{"formula": "TiReSSe3", "sg": "P3m1", "xc": "SCAN", "magnetization M [Bohr magnetons per atom]": 0.11}
{"formula": "HfNi2Ga", "sg": "Fm-3m", "xc": "hybrid DFT (HSE06)", "N(E) within ~0.2 eV of EF [states/eV per atom]": 0.506, "average band velocity magnitude at EF [10⁵ m/s]": 4.408}
{"formula": "Zr₂TaC₃", "sg": "Immm, #71", "xc": "DFT (r2SCAN)", "volume per atom [A^3/atom]": 12.3}
{"formula": "AlBN₂", "sg": "P-4m2, #115", "case": "+2% (001) biaxial strain", "xc": "PET-OMAD-S (machine-learned potential)", "lattice thermal conductivity at 300 K, averaged over x, y and z [W/(m K)]": 89.05, "κL (⊥ c, 300 K) [W/(m K)]": 103.5, "c-axis phonon thermal conductivity κph at T = 300 K [W/(m K)]": 60.15, "mean phonon thermal conductivity κph at 300 K, excluding phonon-isotope scattering [W/(m K)]": 91.31}